An In atom (bonded to 5 O; 2.33 Å from the defect) at an O vacancy holding one H (charge +1; as H on metal; the missing O was bonded to 3 In; nearest metals In at 2.0 Å, In at 2.1 Å, In at 2.3 Å, Zn at 3.1 Å and In at 3.1 Å) in amorphous form of InGaZnO4 was studied in r2SCAN (remark: not checked against measurements; a learned potential made the glass; without the cell's charged background, about 0.2 eV higher per unit of positive charge; with the core hole its sign may differ), where its initial-state In 1s binding-energy shift (relative to its element's mean in the defect-free film) equals 0.03 eV and its initial-state In 1s binding-energy shift (relative to the same atom without the defect) equals 0.57 eV.
An In atom (bonded to 5 O; 3.41 Å from the defect) at interstitial H (charge +1; as a hydroxyl; nearest metals Zn at 2.5 Å, Zn at 2.6 Å, Zn at 2.6 Å, Zn at 2.9 Å and Zn at 3.0 Å) in amorphous multicomponent oxide with In, Ga and Zn cations in a mole ratio of 1:1:2 was studied in r2SCAN (remark: not checked against measurements; a learned potential made the glass; includes a lasting rearrangement of the glass; without the cell's charged background, about 0.2 eV higher per unit of positive charge; with the core hole its sign may differ), where its initial-state In 1s binding-energy shift (relative to its element's mean in the defect-free film) equals 0.29 eV and its initial-state In 1s binding-energy shift (relative to the same atom without the defect) equals 0.15 eV.
An In atom (bonded to 5 O; 3.88 Å from the defect) at an O vacancy holding one H (charge -1; as H on metal; the missing O was bonded to 1 In and 3 Zn; nearest metals In at 1.4 Å, Zn at 1.8 Å, Zn at 2.1 Å, Zn at 2.7 Å and Zn at 3.3 Å) in amorphous indium-zinc oxide (1:3 In:Zn) was studied in r2SCAN (remark: not checked against measurements; a learned potential made the glass; it may ionize in a larger cell; metals trap two of the electrons, and in HSE06 such forms are almost never as stable as charge +1; without the cell's charged background, about 0.2 eV higher per unit of positive charge; with the core hole its sign may differ), where its initial-state In 1s binding-energy shift (relative to its element's mean in the defect-free film) equals 0.32 eV and its initial-state In 1s binding-energy shift (relative to the same atom without the defect) equals 0.03 eV.
Within r2SCAN, an In atom (bonded to 6 O; 3.34 Å from the defect) at interstitial H (charge +1; as a hydroxyl; nearest metals Zn at 2.5 Å, Zn at 2.6 Å, Ga at 2.7 Å, In at 2.7 Å and In at 2.9 Å) in amorphous multicomponent oxide with In, Ga and Zn cations in a mole ratio of 2:2:1 (remark: not checked against measurements; a learned potential made the glass; without the cell's charged background, about 0.2 eV higher per unit of positive charge; with the core hole its sign may differ) is found to have an initial-state In 1s binding-energy shift (relative to its element's mean in the defect-free film) of -0.32 eV and an initial-state In 1s binding-energy shift (relative to the same atom without the defect) of 0.24 eV.
Within r2SCAN, an In atom (neighbours O at 2.09, 2.11, 2.12, 2.19 and 2.24 Å; nearest metal Ga at 3.25 Å; 2.36 Å from the defect) at an O vacancy (charge +2; the missing O was bonded to 2 In, 1 Ga and 1 Zn; nearest metals Zn at 2.0 Å, Ga at 2.4 Å, In at 2.4 Å, In at 2.4 Å and Zn at 3.2 Å) in amorphous In-Ga-Zn oxide (In:Ga:Zn = 2:1:2) (remark: not checked against measurements; a learned potential made the glass; includes a lasting rearrangement of the glass; without the cell's charged background, about 0.2 eV higher per unit of positive charge; with the core hole its sign may differ) is found to have an initial-state In 1s binding-energy shift (relative to its element's mean in the defect-free film) of 0.69 eV and an initial-state In 1s binding-energy shift (relative to the same atom without the defect) of 0.51 eV.
An In atom (neighbours O at 2.12, 2.13, 2.13, 2.19, 2.25 and 2.28 Å; nearest metal In at 3.19 Å) in amorphous indium-gallium oxide (3:1 In:Ga) (defect-free, melt-quenched sample 3) was studied in r2SCAN (remark: not checked against measurements; a learned potential made the glass), where its initial-state In 1s binding-energy shift (relative to its element's mean in the defect-free film) equals -0.33 eV.
Within r2SCAN, an In atom (bonded to 6 O; 3.84 Å from the defect) at an O vacancy (charge +2; the missing O was bonded to 3 In and 1 Zn; nearest metals Zn at 2.3 Å, In at 2.3 Å, In at 2.4 Å, In at 2.7 Å and Zn at 3.1 Å) in amorphous multicomponent oxide with In, Ga and Zn cations in a mole ratio of 10:1:1 (remark: not checked against measurements; a learned potential made the glass; without the cell's charged background, about 0.2 eV higher per unit of positive charge; with the core hole its sign may differ) is found to have an initial-state In 1s binding-energy shift (relative to its element's mean in the defect-free film) of 0.28 eV and an initial-state In 1s binding-energy shift (relative to the same atom without the defect) of 0.33 eV.
An In atom (bonded to 6 O; 3.68 Å from the defect) at an O vacancy (charge +2; the missing O was bonded to 3 In; nearest metals In at 2.2 Å, In at 2.4 Å, In at 2.6 Å, In at 3.2 Å and Zn at 3.3 Å) in amorphous indium-zinc oxide (2:1 In:Zn) was studied in r2SCAN (remark: not checked against measurements; a learned potential made the glass; without the cell's charged background, about 0.2 eV higher per unit of positive charge; with the core hole its sign may differ), where its initial-state In 1s binding-energy shift (relative to its element's mean in the defect-free film) equals -0.28 eV and its initial-state In 1s binding-energy shift (relative to the same atom without the defect) equals 0.12 eV.
Within r2SCAN, an In atom (bonded to 6 O; 3.37 Å from the defect) at interstitial H (charge +1; as a hydroxyl; nearest metals In at 2.7 Å, In at 2.7 Å, In at 2.7 Å, In at 2.8 Å and In at 2.9 Å) in amorphous In2O3 (remark: not checked against measurements; a learned potential made the glass; without the cell's charged background, about 0.2 eV higher per unit of positive charge; with the core hole its sign may differ) is found to have an initial-state In 1s binding-energy shift (relative to its element's mean in the defect-free film) of 0.05 eV and an initial-state In 1s binding-energy shift (relative to the same atom without the defect) of 0.08 eV.
Within r2SCAN, an In atom (bonded to 6 O; to 5 O without the defect; 2.64 Å from the defect) at interstitial H (charge +1; as a hydroxyl; nearest metals In at 2.6 Å, In at 2.6 Å, In at 2.7 Å, Ga at 2.8 Å and Ga at 2.9 Å) in amorphous multicomponent oxide with In, Ga and Zn cations in a mole ratio of 3:1:2 (remark: not checked against measurements; a learned potential made the glass; without the cell's charged background, about 0.2 eV higher per unit of positive charge; with the core hole its sign may differ) is found to have an initial-state In 1s binding-energy shift (relative to its element's mean in the defect-free film) of -0.10 eV and an initial-state In 1s binding-energy shift (relative to the same atom without the defect) of 0.04 eV.
Within r2SCAN, an In atom (bonded to 5 O; to 6 O without the defect; 2.42 Å from the defect) at an O vacancy (charge 0; the missing O was bonded to 2 In and 2 Zn; nearest metals Zn at 1.7 Å, Zn at 1.8 Å, In at 2.4 Å, In at 2.7 Å and Zn at 2.7 Å) in amorphous multicomponent oxide with In, Ga and Zn cations in a mole ratio of 5:1:3 (remark: not checked against measurements; a learned potential made the glass; with the core hole its sign may differ) is found to have an initial-state In 1s binding-energy shift (relative to its element's mean in the defect-free film) of 0.09 eV and an initial-state In 1s binding-energy shift (relative to the same atom without the defect) of 0.29 eV.
An In atom (bonded to 5 O; to 6 O without the defect; 2.49 Å from the defect) at an O vacancy holding one H (charge -1; as H on metal; the missing O was bonded to 2 In and 2 Zn; nearest metals In at 1.6 Å, In at 1.9 Å, In at 2.5 Å, Zn at 2.5 Å and Zn at 2.8 Å) in amorphous multicomponent oxide with In, Ga and Zn cations in a mole ratio of 5:1:6 was studied in r2SCAN (remark: not checked against measurements; a learned potential made the glass; it may ionize in a larger cell; metals trap two of the electrons, and in HSE06 such forms are almost never as stable as charge +1; includes a lasting rearrangement of the glass; without the cell's charged background, about 0.2 eV higher per unit of positive charge; with the core hole its sign may differ), where its initial-state In 1s binding-energy shift (relative to its element's mean in the defect-free film) equals -0.03 eV and its initial-state In 1s binding-energy shift (relative to the same atom without the defect) equals 0.20 eV.
Within r2SCAN, an In atom (bonded to 6 O; 2.69 Å from the defect) at interstitial H (charge -1; as H on metal; nearest metals In at 1.7 Å, In at 1.9 Å, In at 2.7 Å, In at 2.8 Å and In at 3.4 Å) in amorphous indium-zinc oxide (1:1 In:Zn) (remark: not checked against measurements; a learned potential made the glass; usually not the lowest form at this charge; without the cell's charged background, about 0.2 eV higher per unit of positive charge; with the core hole its sign may differ) is found to have an initial-state In 1s binding-energy shift (relative to its element's mean in the defect-free film) of -0.22 eV and an initial-state In 1s binding-energy shift (relative to the same atom without the defect) of 0.27 eV.
Within r2SCAN, an In atom (bonded to 4 O; to 5 O without the defect; 3.46 Å from the defect) at interstitial H (charge -1; as a hydroxyl; nearest metals In at 2.7 Å, In at 2.7 Å, In at 3.0 Å, In at 3.3 Å and In at 3.5 Å) in amorphous multicomponent oxide with In, Ga and Zn cations in a mole ratio of 3:1:1 (remark: not checked against measurements; a learned potential made the glass; it may ionize in a larger cell; metals trap two of the electrons, and in HSE06 such forms are almost never as stable as charge +1; without the cell's charged background, about 0.2 eV higher per unit of positive charge; with the core hole its sign may differ) is found to have an initial-state In 1s binding-energy shift (relative to its element's mean in the defect-free film) of 0.43 eV and an initial-state In 1s binding-energy shift (relative to the same atom without the defect) of 0.36 eV.
Within r2SCAN, an In atom (bonded to 5 O; to 6 O without the defect; 2.19 Å from the defect) at an O vacancy (charge 0; the missing O was bonded to 4 In; nearest metals In at 1.6 Å, In at 2.0 Å, In at 2.2 Å, In at 2.6 Å and Ga at 3.7 Å) in amorphous multicomponent oxide with In, Ga and Zn cations in a mole ratio of 4:1:1 (remark: not checked against measurements; a learned potential made the glass; it may ionize in a larger cell; with the core hole its sign may differ) is found to have an initial-state In 1s binding-energy shift (relative to its element's mean in the defect-free film) of 0.37 eV and an initial-state In 1s binding-energy shift (relative to the same atom without the defect) of 0.53 eV.
Within r2SCAN, an In atom (bonded to 6 O; 2.81 Å from the defect) at interstitial H (charge +1; as a hydroxyl; nearest metals In at 2.5 Å, Ga at 2.7 Å, In at 2.7 Å, In at 2.8 Å and In at 3.1 Å) in amorphous multicomponent oxide with In, Ga and Zn cations in a mole ratio of 2:1:1 (remark: not checked against measurements; a learned potential made the glass; without the cell's charged background, about 0.2 eV higher per unit of positive charge; with the core hole its sign may differ) is found to have an initial-state In 1s binding-energy shift (relative to its element's mean in the defect-free film) of -0.02 eV and an initial-state In 1s binding-energy shift (relative to the same atom without the defect) of 0.24 eV.